amorphous oxide with a metal composition of In:Ga:Zn = 2:1:2, O atom (bonded to 2 In and 1 Zn; 3.48 Å from the defect) at an O vacancy (charge +2; the missing O was bonded to 2 In and 2 Zn; nearest metals In at 2.4 Å, Zn at 2.7 Å, In at 2.8 Å, Zn at 3.2 Å and In at 3.6 Å)
functional: LAK on r2SCAN geometries
remark: such values missed their lab check; a learned potential made the glass; includes a lasting rearrangement of the glass
¹⁷O C_Q: -4.12 MHz

F at an interstitial site in amorphous Ga-Zn oxide (Ga:Zn = 1:1 at. ratio), fluoride site in the -1 state, F bound to 2 Zn (1.87, 2.02 Å), E<sub>F</sub> at the CB edge, ref. ½F<sub>2</sub>
functional: DD-PBE0
remark: a learned potential made the glass; not checked against measurements; one site in one model
E<sub>f</sub> (q = -1): -4.72 eV

an isolated pair of neutral Ti and Ru atoms, lowest electronic state found, spin-unrestricted
functional: scalar-relativistic r2SCAN
total spin squared ⟨S²⟩ at an interatomic distance of 0.6 Å: 2.01
total spin squared ⟨S²⟩ at an interatomic distance of 0.7 Å: 0.00
total spin squared ⟨S²⟩ at an interatomic distance of 0.8 Å: 0.00
total spin squared ⟨S²⟩ at an interatomic distance of 0.9 Å: 0.00
total spin squared ⟨S²⟩ at an interatomic distance of 1 Å: 0.00
total spin squared ⟨S²⟩ at an interatomic distance of 1.1 Å: 0.00

gaseous RuMeCl3⁺, doublet, cation of: trichloro(methyl)ruthenium
functional: ωB97X-D3(BJ)
E<sub>ZPE</sub>: 1.097 eV
lowest normal-mode frequency (harmonic): 24 cm⁻¹
ω<sub>max</sub> (harmonic): 3189 cm⁻¹

gaseous AlMe2(NHiPr)
functional: PBE0-D3(BJ)
dipole moment μ: 0.38 D
energy of the highest occupied molecular orbital: -6.57 eV
theoretical HOMO-LUMO separation: 6.17 eV
ZPE: 476.9 kJ/mol
S° at T = 298 K: 439 J/(mol K)
harmonic IR peak position of the most intense band: 780 cm⁻¹

β-Si3N4(0001) with 6.0 NH2 and 6.0 NH per nm², band of the antisymmetric C-H stretch of CH3 bonded to N (the higher in wavenumber of 2 such; one mode per cell) at the reacting site after the step N-H* + Hf(NEtMe)4 → N-Hf(NEtMe)3* + HNEtMe, 1.5 nm² cell
functional: r2SCAN+rVV10
remark: not checked against measurements; the product may have lower forms
infrared intensity I<sub>⊥</sub> (per cell, field perpendicular to the surface plane): 0.4 km/mol

wurtzite AlN with Sc on 8.33% of the cation sites, (0001) film at +2% biaxial strain, one quasi-random Al44Sc4N48 cell
functional: HSE06 on r2SCAN+rVV10 geometries
remark: this method missed its lab check
theoretical energy band gap (counting any defect levels): 5.06 eV

oxygen vacancy near the a-SiO<sub>2</sub>/a-InGaZnO<sub>4</sub> interface, 2.2 Å into the amorphous InGaZnO4 from interface 2, total charge +1, reaction: H in the O vacancy → the vacancy + H on a nearby anion
functional: HSE06 + transition-state theory with a kT/h prefactor
remark: one path at one site in one model; not checked against measurements
log₁₀ of the forward reaction rate (s⁻¹) including zero-point energy at 125 °C: -2.7
log₁₀ of the forward reaction rate (s⁻¹) including zero-point energy at 400 °C: 3.9